Relaxed structures from a DFT study of one Cr atom on free-standing monolayer 1H-MoS2 with one S vacancy in the upper face, at 6% biaxial tension

They can include metastable forms and reference structures, such as a clean host or a free molecule. Learned potentials proposed many of the starting structures, and made any amorphous part.

A slab (CrMo27S53), relaxed in r2SCAN+rVV10:
81
Lattice="15.1323 8.7367 0 -15.1323 8.7367 0 0 0 17" pbc="T T F"
S 1.758 2.981 6.475
S -10.066 5.817 6.484
S -6.703 5.803 6.482
S -3.342 5.814 6.497
S 6.737 5.81 6.463
S 0.045 5.87 6.476
S 3.407 5.859 6.458
S -11.64 8.747 6.464
S -8.323 8.702 6.452
S -5.007 8.702 6.461
S -1.657 8.722 6.462
S 5.046 8.742 6.46
S 8.35 8.709 6.49
S 1.704 8.753 6.451
S -10.026 11.638 6.476
S -6.702 11.613 6.454
S -3.36 11.596 6.455
S 0.016 11.625 6.473
S 3.388 11.637 6.457
S 6.73 11.648 6.481
S -5.056 14.511 6.488
S -1.685 14.494 6.479
S 1.691 14.526 6.475
S -1.651 2.936 6.579
S 11.645 8.709 6.554
S 10.086 11.626 6.58
Mo -3.347 3.95 8.048
Mo 3.444 3.944 7.973
Mo 0.111 3.986 7.99
Mo -11.734 6.789 7.977
Mo -8.365 6.789 7.977
Mo -5.021 6.791 7.984
Mo -1.655 6.814 7.983
Mo 1.727 6.841 7.965
Mo 5.064 6.808 7.963
Mo 8.377 6.762 7.985
Mo 9.944 9.631 8.049
Mo -9.951 9.673 7.972
Mo -6.676 9.676 7.962
Mo -3.341 9.679 7.964
Mo 0.023 9.693 7.964
Mo 3.374 9.71 7.961
Mo 6.692 9.697 7.984
Mo -13.07 9.86 8.042
Mo -1.702 12.546 7.971
Mo -8.365 12.604 7.963
Mo -5.042 12.555 7.966
Mo 1.724 12.577 7.969
Mo 5.051 12.603 7.976
Mo 8.374 12.629 8.003
Mo 0 15.267 8.037
Mo -3.398 15.438 8.003
Mo 13.025 9.839 8.173
S 0.006 0.098 8.44
S 1.809 3.034 9.513
S -10.066 5.813 9.467
S -6.718 5.834 9.487
S 6.721 5.796 9.473
S -3.345 5.882 9.511
S 0.064 5.904 9.478
S 3.41 5.871 9.472
S -11.586 8.71 9.525
S -8.314 8.712 9.485
S -5.009 8.723 9.475
S -1.654 8.74 9.473
S 5.026 8.734 9.476
S 8.285 8.678 9.521
S 1.706 8.756 9.471
S -10.014 11.643 9.459
S -6.704 11.609 9.467
S -3.367 11.589 9.476
S 0.018 11.611 9.461
S 3.384 11.628 9.477
S 6.694 11.645 9.487
S -1.712 14.44 9.512
S -5.081 14.466 9.472
S 1.737 14.495 9.506
S -1.591 3.088 9.577
S 11.53 8.543 9.614
S 10.003 11.672 9.565
Cr 11.841 10.63 10.549

A slab (CrMo27S53), relaxed in r2SCAN+rVV10:
81
Lattice="15.1323 8.7367 0 -15.1323 8.7367 0 0 0 17" pbc="T T F"
Cr 13.616 7.864 6.548
S 11.625 8.764 7.314
S -1.73 14.425 7.313
S 5.088 2.938 7.44
S -5.061 2.959 7.438
S -1.694 3.043 7.379
S 1.753 3.034 7.39
S -10.037 5.823 7.439
S -6.704 5.839 7.441
S 6.725 5.835 7.43
S 10.048 5.801 7.408
S -3.356 5.869 7.435
S 0.024 5.87 7.439
S 3.394 5.876 7.432
S -11.628 8.738 7.39
S -8.347 8.739 7.432
S -5.029 8.733 7.44
S -1.664 8.739 7.438
S 1.705 8.748 7.441
S 8.352 8.749 7.42
S 5.048 8.752 7.44
S -6.717 11.643 7.43
S -3.379 11.597 7.42
S 0.032 11.611 7.438
S 3.405 11.632 7.436
S 6.736 11.662 7.439
S 1.789 14.485 7.379
S 0.095 0.055 7.837
Mo -1.872 1.111 8.802
Mo 1.943 1.121 8.844
Mo 0.027 15.297 8.803
Mo -6.723 3.905 8.939
Mo -3.358 3.942 8.931
Mo 0.031 3.933 8.926
Mo 6.754 3.899 8.934
Mo 3.404 3.951 8.934
Mo -11.71 6.797 8.926
Mo -8.366 6.805 8.942
Mo -5.029 6.809 8.948
Mo -1.669 6.818 8.942
Mo 1.71 6.826 8.942
Mo 5.062 6.818 8.944
Mo 8.393 6.803 8.921
Mo 11.725 6.77 8.875
Mo -10.009 9.709 8.934
Mo -6.696 9.712 8.943
Mo -3.354 9.696 8.94
Mo 0.02 9.699 8.939
Mo 3.382 9.714 8.949
Mo 6.719 9.721 8.94
Mo 10.019 9.725 8.912
Mo -5.044 12.604 8.921
Mo -1.701 12.552 8.911
Mo 1.735 12.594 8.931
Mo 5.071 12.619 8.942
S -5.041 2.926 10.422
S -1.665 2.933 10.406
S 5.08 2.933 10.427
S 1.735 2.953 10.424
S -10.054 5.832 10.434
S 6.742 5.837 10.44
S 10.088 5.824 10.404
S -3.349 5.85 10.449
S 0.023 5.85 10.434
S 3.393 5.863 10.45
S -8.358 8.743 10.45
S -1.665 8.743 10.447
S 8.39 8.745 10.434
S 11.745 8.747 10.354
S -11.707 8.763 10.424
S -3.364 11.631 10.433
S 0.013 11.645 10.422
S 3.392 11.648 10.45
S -6.706 11.657 10.44
S 6.739 11.66 10.447
S -1.685 14.536 10.354
S 1.709 14.564 10.407
S -6.706 5.834 10.452
S -5.026 8.741 10.451
S 1.699 8.749 10.452
S 5.056 8.75 10.451

A slab (CrMo27S53), relaxed in r2SCAN+rVV10:
81
Lattice="15.1323 8.7367 0 -15.1323 8.7367 0 0 0 17" pbc="T T F"
Cr -0.001 1.763 6.545
S -1.778 3.034 7.313
S 1.776 3.034 7.313
S -6.733 5.818 7.442
S 6.73 5.818 7.442
S -3.402 5.875 7.423
S -0.001 5.881 7.411
S 3.399 5.875 7.423
S -11.649 8.69 7.378
S -8.372 8.717 7.438
S -5.056 8.734 7.444
S -1.692 8.74 7.434
S 1.689 8.74 7.434
S 5.053 8.734 7.444
S 8.369 8.717 7.438
S 11.646 8.69 7.378
S -10.04 11.65 7.439
S -6.725 11.631 7.444
S -3.393 11.603 7.435
S -0.001 11.605 7.442
S 3.39 11.603 7.435
S 6.722 11.631 7.444
S 10.037 11.65 7.439
S -1.754 14.446 7.388
S 1.751 14.446 7.388
S -5.074 14.525 7.441
S 5.072 14.525 7.44
S -0.002 17.373 7.831
Mo -13.236 9.811 8.798
Mo 13.233 9.811 8.799
Mo -0.001 15.24 8.838
Mo -3.414 3.943 8.913
Mo -0.001 3.943 8.876
Mo 3.412 3.943 8.913
Mo -8.395 6.781 8.944
Mo -5.06 6.803 8.944
Mo -1.696 6.812 8.925
Mo 1.694 6.812 8.925
Mo 5.057 6.803 8.944
Mo 8.392 6.781 8.945
Mo -10.041 9.683 8.931
Mo -3.375 9.689 8.947
Mo -0.001 9.684 8.938
Mo 3.373 9.689 8.947
Mo 10.038 9.683 8.932
Mo -8.391 12.615 8.942
Mo -5.057 12.588 8.945
Mo -1.721 12.559 8.935
Mo 1.718 12.559 8.934
Mo 5.055 12.588 8.945
Mo 8.388 12.615 8.942
Mo -3.393 15.488 8.925
Mo 3.39 15.488 8.925
Mo -6.723 9.696 8.952
Mo 6.72 9.696 8.952
S -1.703 2.935 10.353
S 1.7 2.935 10.352
S -3.379 5.843 10.437
S -0.001 5.832 10.407
S 3.377 5.843 10.437
S -11.762 8.72 10.404
S -1.685 8.725 10.444
S 1.682 8.725 10.444
S 11.759 8.72 10.405
S -10.08 11.647 10.424
S -0.001 11.618 10.429
S 10.077 11.647 10.424
S -5.056 14.537 10.435
S -1.69 14.505 10.421
S 1.688 14.505 10.421
S 5.053 14.537 10.435
S -6.73 5.815 10.45
S 6.727 5.815 10.451
S -8.394 8.72 10.452
S -5.051 8.728 10.455
S 5.049 8.728 10.455
S 8.391 8.721 10.452
S -6.729 11.636 10.455
S -3.382 11.613 10.452
S 3.379 11.613 10.452
S 6.726 11.636 10.455

A slab (CrMo27S53), relaxed in r2SCAN+rVV10:
81
Lattice="15.1323 8.7367 0 -15.1323 8.7367 0 0 0 17" pbc="T T F"
Cr 0.002 15.642 6.39
S -5.061 2.922 7.602
S 5.062 2.923 7.602
S -1.713 2.994 7.559
S 1.714 2.994 7.56
S -10.037 5.808 7.602
S -6.709 5.82 7.599
S -3.368 5.848 7.595
S 0 5.837 7.604
S 3.369 5.847 7.595
S 6.709 5.82 7.599
S 10.038 5.808 7.601
S -11.672 8.72 7.557
S -8.367 8.729 7.593
S -5.043 8.728 7.601
S -1.684 8.73 7.599
S 1.685 8.73 7.599
S 5.043 8.728 7.601
S 8.368 8.729 7.593
S 11.673 8.721 7.556
S -6.73 11.641 7.6
S -3.394 11.61 7.596
S 0 11.622 7.603
S 3.395 11.61 7.597
S 6.731 11.641 7.6
S -1.785 14.49 7.553
S 1.787 14.49 7.553
S 0.001 0.013 7.922
Mo -1.866 1.079 9.011
Mo 1.866 1.079 9.011
Mo -6.728 3.884 9.101
Mo -3.373 3.919 9.097
Mo 0 3.901 9.102
Mo 3.373 3.919 9.097
Mo 6.728 3.884 9.1
Mo -11.7 6.79 9.095
Mo -8.373 6.789 9.1
Mo -5.04 6.796 9.106
Mo -1.685 6.803 9.102
Mo 1.686 6.803 9.102
Mo 5.041 6.796 9.106
Mo 8.374 6.789 9.1
Mo 11.701 6.791 9.095
Mo -10.041 9.699 9.091
Mo -6.715 9.702 9.104
Mo -3.37 9.691 9.104
Mo 0 9.693 9.095
Mo 3.371 9.691 9.104
Mo 6.716 9.702 9.104
Mo 10.042 9.699 9.091
Mo -5.063 12.602 9.101
Mo -1.719 12.567 9.092
Mo 1.72 12.567 9.092
Mo 5.064 12.602 9.102
Mo 0.001 15.288 9.055
S -1.698 2.921 10.587
S 1.698 2.921 10.587
S -10.048 5.815 10.6
S -6.711 5.818 10.609
S -3.364 5.838 10.609
S 0 5.833 10.599
S 3.365 5.838 10.609
S 6.712 5.818 10.609
S 10.049 5.815 10.599
S -8.381 8.731 10.605
S -5.043 8.73 10.61
S -1.68 8.734 10.605
S 1.68 8.734 10.605
S 5.043 8.729 10.61
S 8.382 8.731 10.605
S -11.738 8.751 10.583
S 11.739 8.751 10.582
S -10.081 11.649 10.591
S -6.731 11.642 10.607
S -3.382 11.622 10.606
S 0 11.633 10.587
S 3.383 11.622 10.606
S 6.732 11.642 10.608
S 10.082 11.649 10.591
S -1.733 14.527 10.579
S 1.734 14.527 10.58

A slab (CrMo27S53), relaxed in r2SCAN+rVV10:
81
Lattice="15.1323 8.7367 0 -15.1323 8.7367 0 0 0 17" pbc="T T F"
Cr -13.598 7.849 6.546
S -11.609 8.75 7.318
S 1.749 14.413 7.319
S -5.069 2.926 7.442
S 5.079 2.946 7.44
S -1.734 3.022 7.393
S 1.711 3.03 7.383
S -10.031 5.79 7.411
S -6.707 5.823 7.432
S 6.722 5.827 7.443
S 10.055 5.811 7.442
S -3.376 5.864 7.434
S -0.006 5.858 7.441
S 3.374 5.856 7.438
S -8.335 8.736 7.422
S -5.03 8.741 7.442
S -1.686 8.737 7.443
S 1.683 8.727 7.441
S 5.047 8.721 7.442
S 8.366 8.726 7.434
S 11.648 8.725 7.394
S -3.386 11.622 7.438
S -0.013 11.6 7.44
S 3.398 11.585 7.422
S 6.735 11.631 7.432
S -6.718 11.651 7.441
S -1.77 14.475 7.383
S -0.074 0.042 7.839
Mo -1.922 1.109 8.847
Mo 1.891 1.098 8.807
Mo -0.006 15.285 8.807
Mo -6.735 3.887 8.936
Mo -3.385 3.938 8.936
Mo -0.013 3.922 8.929
Mo 3.376 3.929 8.933
Mo 6.74 3.892 8.942
Mo -11.707 6.757 8.88
Mo -8.375 6.791 8.923
Mo -5.044 6.807 8.945
Mo -1.692 6.814 8.944
Mo 1.687 6.806 8.944
Mo 8.384 6.793 8.945
Mo 11.728 6.785 8.93
Mo -10.001 9.713 8.914
Mo -6.701 9.709 8.942
Mo -0.002 9.688 8.941
Mo 3.373 9.684 8.942
Mo 6.715 9.699 8.945
Mo 10.028 9.697 8.936
Mo 1.719 12.539 8.914
Mo -5.052 12.608 8.945
Mo -1.715 12.583 8.933
Mo 5.063 12.592 8.923
Mo 5.047 6.796 8.951
Mo -3.364 9.703 8.95
S -5.061 2.921 10.429
S -1.717 2.942 10.426
S 1.683 2.922 10.409
S -10.069 5.812 10.407
S -6.724 5.825 10.441
S -0.005 5.839 10.437
S 10.072 5.819 10.437
S -11.726 8.734 10.357
S -8.371 8.732 10.435
S 1.684 8.732 10.449
S 11.725 8.751 10.426
S -6.721 11.648 10.449
S 0.005 11.633 10.425
S 3.383 11.618 10.435
S 6.725 11.645 10.441
S -10.073 11.65 10.425
S 1.704 14.522 10.357
S -1.69 14.553 10.41
S 3.367 5.838 10.452
S 6.724 5.821 10.454
S -3.375 5.852 10.451
S -5.038 8.739 10.453
S -1.681 8.738 10.454
S 5.044 8.728 10.453
S 8.377 8.731 10.452
S -3.373 11.637 10.452

A slab (CrMo27S53), relaxed in r2SCAN+rVV10:
81
Lattice="15.1323 8.7367 0 -15.1323 8.7367 0 0 0 17" pbc="T T F"
S -5.074 2.929 7.03
S 5.072 2.929 7.03
S -1.727 3.027 6.959
S 1.724 3.028 6.959
S -10.07 5.813 7.033
S -6.726 5.828 7.028
S -0.001 5.847 7.033
S 6.724 5.828 7.028
S 10.067 5.813 7.033
S -3.382 5.866 7.02
S 3.379 5.866 7.02
S -11.648 8.717 6.959
S -8.363 8.731 7.02
S -5.045 8.736 7.032
S -1.686 8.735 7.028
S 1.684 8.735 7.028
S 5.043 8.737 7.032
S 8.36 8.731 7.02
S 11.646 8.717 6.959
S -6.724 11.646 7.028
S -3.392 11.612 7.02
S -0.001 11.615 7.03
S 3.389 11.612 7.02
S 6.721 11.646 7.028
S -1.761 14.465 6.959
S 1.758 14.465 6.959
S -0.001 0 7.458
Mo -1.932 1.114 8.413
Mo 1.93 1.114 8.412
Mo -0.001 15.244 8.412
Mo -6.742 3.891 8.53
Mo -3.384 3.939 8.515
Mo -0.001 3.895 8.51
Mo 3.382 3.939 8.515
Mo 6.739 3.891 8.53
Mo -11.76 6.789 8.51
Mo -8.391 6.798 8.53
Mo -5.051 6.805 8.536
Mo -1.694 6.809 8.53
Mo 1.691 6.809 8.53
Mo 5.048 6.805 8.536
Mo 8.388 6.798 8.53
Mo 11.758 6.789 8.511
Mo -10.031 9.697 8.515
Mo -6.716 9.707 8.536
Mo -3.369 9.698 8.536
Mo -0.001 9.69 8.53
Mo 3.367 9.698 8.536
Mo 6.713 9.707 8.536
Mo 10.028 9.697 8.515
Mo -5.051 12.603 8.53
Mo -1.721 12.574 8.515
Mo 1.718 12.574 8.515
Mo 5.049 12.603 8.53
Cr 0 0 9.885
S -5.06 2.92 10.012
S -1.704 2.927 10.009
S 1.702 2.927 10.008
S 5.057 2.92 10.012
S -10.089 5.824 10.015
S -6.729 5.826 10.038
S -3.373 5.847 10.038
S -0.001 5.825 10.015
S 3.371 5.847 10.037
S 6.727 5.826 10.038
S 10.087 5.824 10.015
S -11.747 8.748 10.009
S -8.384 8.733 10.038
S -5.045 8.737 10.041
S -1.683 8.734 10.038
S 1.68 8.734 10.038
S 5.043 8.736 10.041
S 8.381 8.733 10.038
S 11.745 8.748 10.009
S -3.379 11.629 10.038
S -0.001 11.632 10.012
S 3.376 11.629 10.038
S -6.724 11.65 10.038
S 6.722 11.65 10.038
S -1.685 14.535 10.009
S 1.682 14.535 10.009

A slab (CrMo27S53), relaxed in r2SCAN+rVV10:
81
Lattice="15.1323 8.7367 0 -15.1323 8.7367 0 0 0 17" pbc="T T F"
S -1.708 3.131 6.94
S 1.857 14.429 6.94
S -5.072 2.941 7.04
S 1.718 2.97 7.028
S -10.043 5.816 7.037
S -6.724 5.841 7.032
S 3.377 5.84 7.04
S 6.714 5.815 7.046
S 10.023 5.787 7.042
S -3.388 5.928 7.008
S 0.015 5.869 7.037
S -11.702 8.74 7.028
S -8.386 8.742 7.04
S 1.696 8.73 7.032
S 5.062 8.713 7.038
S 8.37 8.735 7.046
S 11.622 8.711 7.014
S -5.056 8.764 7.038
S -1.684 8.755 7.034
S -6.74 11.644 7.046
S -3.383 11.619 7.047
S 0.011 11.611 7.04
S 3.44 11.576 7.008
S 6.74 11.638 7.034
S -1.778 14.447 7.014
S 5.058 2.921 7.061
S 15.041 8.685 7.873
Mo -2.004 1.261 8.41
Mo 0.09 15.108 8.41
Mo 1.859 1.074 8.512
Mo -6.735 3.902 8.535
Mo 0.004 3.933 8.525
Mo -3.392 4.018 8.503
Mo 11.669 6.737 8.541
Mo -11.725 6.774 8.525
Mo -8.383 6.803 8.539
Mo -5.055 6.836 8.536
Mo -1.692 6.836 8.53
Mo 1.7 6.813 8.539
Mo -3.373 9.705 8.549
Mo 0.012 9.69 8.535
Mo 3.392 9.678 8.536
Mo 6.718 9.701 8.549
Mo 10.026 9.716 8.549
Mo 1.784 12.528 8.503
Mo -1.706 12.563 8.549
Mo 5.074 12.591 8.53
Mo 3.377 3.924 8.554
Mo 6.726 3.884 8.554
Mo 5.048 6.79 8.551
Mo 8.372 6.786 8.552
Mo -10.046 9.7 8.554
Mo -6.729 9.714 8.551
Mo -5.07 12.594 8.552
S 5.051 2.917 10.049
S -5.049 2.961 10.012
S -1.748 3.038 10.012
S -10.062 5.812 10.024
S -6.721 5.837 10.042
S 10.034 5.793 10.05
S -3.38 5.9 10.039
S 0.002 5.855 10.024
Cr 14.122 8.154 10.02
S -1.676 8.747 10.043
S 1.694 8.735 10.042
S 0.04 11.621 10.012
S 3.419 11.596 10.039
S 6.737 11.649 10.043
S 1.757 14.441 10.012
S 1.696 2.939 10.052
S 3.369 5.846 10.057
S 6.713 5.819 10.06
S -11.74 8.737 10.052
S -8.386 8.732 10.057
S 5.051 8.723 10.052
S 8.376 8.738 10.053
S 11.745 8.727 10.06
S -5.053 8.75 10.052
S -6.737 11.641 10.06
S -3.377 11.622 10.053
S -1.702 14.545 10.06

A slab (CrMo27S53, net moment 2 μB), relaxed in r2SCAN+rVV10:
81
Lattice="15.1323 8.7367 0 -15.1323 8.7367 0 0 0 17" pbc="T T F"
S -1.695 3.215 6.888
S 9.846 5.685 6.946
S 1.936 14.398 6.888
S -5.05 2.928 7.012
S 5.028 2.903 7.027
S 1.7 3.009 6.984
S -10.001 5.787 7.013
S -6.7 5.826 7.012
S 6.647 5.798 7.022
S -3.385 5.939 6.994
S 0.011 5.92 7.013
S 3.348 5.857 7.011
S -11.677 8.706 6.984
S -8.386 8.708 7.011
S 5.06 8.716 7.015
S 8.387 8.719 7.02
S 11.72 8.666 7.011
S -5.055 8.762 7.015
S -1.687 8.781 7.012
S 1.695 8.759 7.012
S -6.787 11.595 7.022
S -3.389 11.641 7.019
S 0.01 11.636 7.012
S 3.45 11.573 6.994
S 6.761 11.623 7.012
S -1.768 14.554 7.011
S 0.035 0.021 7.377
Mo -1.863 1.434 8.411
Mo 0.31 15.143 8.411
Mo 1.881 1.087 8.45
Mo -6.709 3.885 8.513
Mo 3.353 3.932 8.519
Mo 6.682 3.858 8.527
Mo -3.389 4.021 8.49
Mo -0.008 3.991 8.502
Mo 11.352 6.555 8.523
Mo 8.31 6.75 8.529
Mo -8.361 6.776 8.519
Mo -5.048 6.839 8.518
Mo 1.687 6.845 8.519
Mo 5.012 6.793 8.527
Mo -1.69 6.865 8.512
Cr 13.375 7.722 8.49
Mo -10.051 9.675 8.519
Mo -6.744 9.681 8.527
Mo -3.377 9.725 8.523
Mo 0.01 9.721 8.513
Mo 3.399 9.683 8.518
Mo 6.733 9.687 8.523
Mo 10.056 9.704 8.507
Mo 1.788 12.529 8.49
Mo -5.132 12.559 8.529
Mo -1.701 12.594 8.507
Mo 5.1 12.578 8.512
Mo 3.452 15.471 8.502
S -5.035 2.929 9.997
S 5.015 2.896 10.017
S 1.678 2.952 10.004
S -1.707 3.122 10.033
S -10.02 5.786 10.012
S -6.698 5.82 10.024
S 6.646 5.798 10.036
S -3.376 5.914 10.02
S 0.001 5.903 10.012
S 3.341 5.851 10.033
S -11.737 8.714 10.004
S -8.395 8.705 10.033
S 5.057 8.723 10.031
S 8.401 8.729 10.022
S 11.808 8.695 9.976
S -5.05 8.755 10.031
S -1.681 8.776 10.021
S 1.691 8.764 10.024
S -6.789 11.593 10.036
S -3.373 11.649 10.022
S 0.019 11.649 9.997
S 3.433 11.593 10.02
S 6.76 11.63 10.021
S 1.85 14.435 10.033
S -1.698 14.615 9.976
S 9.855 5.69 10.112

A slab (CrMo27S53, net moment 2 μB), relaxed in r2SCAN+rVV10:
81
Lattice="15.1323 8.7367 0 -15.1323 8.7367 0 0 0 17" pbc="T T F"
S 9.854 5.69 6.889
S -5.034 2.929 7.003
S 5.015 2.896 6.984
S 1.678 2.953 6.995
S -1.707 3.123 6.967
S -10.019 5.786 6.988
S -6.697 5.82 6.976
S 6.645 5.798 6.964
S -3.376 5.914 6.98
S 0.001 5.904 6.988
S 3.341 5.852 6.967
S -11.737 8.714 6.996
S -8.395 8.705 6.967
S 5.057 8.723 6.969
S 8.401 8.728 6.978
S 11.806 8.693 7.023
S -5.05 8.755 6.969
S -1.681 8.777 6.979
S 1.691 8.764 6.976
S -6.789 11.593 6.965
S -3.373 11.649 6.978
S 0.019 11.65 7.004
S 3.434 11.593 6.98
S 6.76 11.63 6.979
S 1.85 14.435 6.967
S -1.7 14.615 7.023
Mo 1.881 1.088 8.549
Mo -6.709 3.885 8.487
Mo 3.354 3.933 8.482
Mo 6.682 3.858 8.474
Mo -3.389 4.021 8.51
Mo -0.007 3.991 8.498
Mo 11.352 6.555 8.477
Mo 8.31 6.749 8.472
Mo -8.361 6.776 8.481
Mo -5.047 6.839 8.483
Mo 1.687 6.846 8.481
Mo 5.012 6.793 8.474
Mo -1.69 6.864 8.488
Cr 13.376 7.722 8.509
Mo -10.051 9.675 8.482
Mo -6.744 9.681 8.474
Mo -3.377 9.725 8.478
Mo 0.01 9.721 8.488
Mo 3.399 9.683 8.483
Mo 6.733 9.687 8.478
Mo 10.056 9.704 8.493
Mo 1.788 12.529 8.51
Mo -5.132 12.559 8.472
Mo -1.701 12.594 8.493
Mo 5.1 12.578 8.488
Mo 3.452 15.472 8.498
Mo -1.863 1.434 8.588
Mo 0.31 15.143 8.588
S 0.036 0.021 9.621
S -5.05 2.928 9.989
S 5.028 2.903 9.973
S 1.701 3.009 10.016
S -10.001 5.788 9.987
S -6.7 5.826 9.989
S 6.647 5.798 9.979
S -3.385 5.938 10.006
S 0.012 5.919 9.987
S 3.348 5.858 9.989
S -11.678 8.706 10.016
S -8.386 8.708 9.989
S 5.06 8.716 9.985
S 8.387 8.719 9.981
S 11.72 8.665 9.988
S -5.055 8.762 9.985
S -1.686 8.78 9.989
S 1.695 8.759 9.989
S -6.787 11.595 9.979
S -3.388 11.641 9.981
S 0.011 11.636 9.989
S 3.45 11.574 10.006
S 6.761 11.623 9.989
S -1.769 14.555 9.989
S -1.695 3.214 10.111
S 9.846 5.685 10.054
S 1.936 14.399 10.111

A slab (CrMo27S53), relaxed in r2SCAN+rVV10:
81
Lattice="15.1323 8.7367 0 -15.1323 8.7367 0 0 0 17" pbc="T T F"
S 1.695 2.938 6.947
S 5.051 2.917 6.95
S 3.369 5.845 6.942
S 6.713 5.819 6.939
S -11.741 8.736 6.947
S -8.386 8.732 6.942
S 5.051 8.722 6.947
S 8.377 8.738 6.946
S 11.748 8.728 6.942
S -5.053 8.75 6.947
S -6.737 11.642 6.939
S -3.377 11.622 6.946
S -1.7 14.547 6.942
S -5.049 2.96 6.987
S -1.748 3.037 6.989
S -10.062 5.811 6.975
S -6.721 5.837 6.957
S 10.035 5.794 6.951
S -3.381 5.899 6.96
S 0.001 5.854 6.975
Cr 14.126 8.156 6.985
S -1.676 8.746 6.956
S 1.694 8.735 6.957
S 0.039 11.621 6.987
S 3.418 11.596 6.96
S 6.736 11.649 6.956
S 1.755 14.441 6.989
Mo 3.377 3.924 8.444
Mo 6.727 3.884 8.445
Mo 5.048 6.79 8.448
Mo 8.372 6.786 8.448
Mo -10.046 9.7 8.444
Mo -6.729 9.714 8.448
Mo -3.373 9.705 8.45
Mo 6.718 9.7 8.45
Mo -5.069 12.595 8.448
Mo 1.858 1.073 8.487
Mo -6.735 3.902 8.464
Mo 0.003 3.932 8.475
Mo -3.392 4.018 8.497
Mo 11.669 6.738 8.461
Mo -11.726 6.774 8.475
Mo -8.383 6.802 8.46
Mo -5.055 6.836 8.463
Mo -1.692 6.835 8.469
Mo 1.699 6.813 8.46
Mo 0.012 9.69 8.464
Mo 3.392 9.678 8.463
Mo 10.027 9.715 8.452
Mo 1.783 12.527 8.497
Mo -1.706 12.563 8.452
Mo 5.073 12.591 8.469
Mo -2.003 1.261 8.593
Mo 0.09 15.109 8.593
S 15.041 8.685 9.133
S 5.058 2.921 9.938
S -5.072 2.941 9.96
S 1.717 2.969 9.971
S -10.043 5.816 9.962
S -6.724 5.841 9.966
S 3.377 5.84 9.959
S 6.714 5.815 9.953
S 10.023 5.787 9.958
S -3.388 5.929 9.991
S 0.015 5.869 9.962
S -11.703 8.74 9.971
S -8.387 8.742 9.959
S 1.696 8.73 9.966
S 5.061 8.712 9.96
S 8.37 8.735 9.953
S 11.621 8.711 9.987
S -5.057 8.764 9.96
S -1.684 8.755 9.965
S -6.74 11.644 9.953
S -3.383 11.618 9.953
S 0.011 11.61 9.96
S 3.44 11.575 9.991
S 6.74 11.638 9.965
S -1.778 14.446 9.987
S -1.709 3.132 10.061
S 1.858 14.428 10.061

A slab (CrMo27S53), relaxed in r2SCAN+rVV10:
81
Lattice="15.1323 8.7367 0 -15.1323 8.7367 0 0 0 17" pbc="T T F"
S -5.06 2.92 6.988
S -1.704 2.926 6.992
S 1.702 2.927 6.991
S 5.057 2.92 6.987
S -10.089 5.824 6.985
S -6.729 5.825 6.962
S -3.373 5.847 6.962
S -0.001 5.824 6.985
S 3.371 5.847 6.962
S 6.727 5.826 6.962
S 10.086 5.824 6.985
S -11.747 8.748 6.991
S -8.384 8.733 6.962
S -5.045 8.736 6.958
S -1.683 8.733 6.961
S 1.68 8.734 6.961
S 5.043 8.736 6.958
S 8.381 8.733 6.962
S 11.745 8.748 6.992
S -6.724 11.65 6.962
S -3.379 11.629 6.962
S -0.001 11.632 6.987
S 3.376 11.629 6.962
S 6.722 11.65 6.962
S -1.685 14.535 6.991
S 1.682 14.535 6.991
Cr -0.003 0.001 7.114
Mo -6.742 3.891 8.47
Mo -3.384 3.939 8.485
Mo -0.001 3.895 8.489
Mo 3.382 3.939 8.485
Mo 6.739 3.891 8.47
Mo -11.76 6.789 8.489
Mo -8.391 6.798 8.47
Mo -5.051 6.804 8.464
Mo -1.694 6.808 8.47
Mo 1.691 6.808 8.47
Mo 5.048 6.804 8.464
Mo 8.388 6.798 8.47
Mo 11.758 6.789 8.49
Mo -10.031 9.697 8.485
Mo -6.716 9.707 8.464
Mo -3.37 9.697 8.464
Mo -0.001 9.69 8.469
Mo 3.367 9.698 8.464
Mo 6.713 9.707 8.464
Mo 10.028 9.697 8.485
Mo -5.052 12.603 8.47
Mo -1.721 12.574 8.484
Mo 1.718 12.574 8.484
Mo 5.049 12.603 8.47
Mo -1.932 1.114 8.588
Mo 1.929 1.114 8.587
Mo -0.001 15.244 8.587
S -0.001 0 9.542
S -5.074 2.929 9.971
S 5.072 2.929 9.97
S -1.727 3.028 10.041
S 1.724 3.027 10.041
S -10.07 5.813 9.967
S -6.726 5.828 9.972
S -0.001 5.847 9.967
S 6.723 5.828 9.971
S 10.067 5.813 9.967
S -3.382 5.866 9.98
S 3.379 5.866 9.98
S -11.649 8.717 10.041
S -8.363 8.731 9.98
S -5.045 8.736 9.968
S -1.686 8.735 9.971
S 1.684 8.735 9.971
S 5.043 8.736 9.968
S 8.36 8.731 9.98
S 11.646 8.716 10.041
S -6.724 11.646 9.971
S -3.391 11.612 9.98
S -0.001 11.615 9.97
S 3.389 11.612 9.98
S 6.721 11.646 9.972
S -1.761 14.465 10.041
S 1.758 14.465 10.041
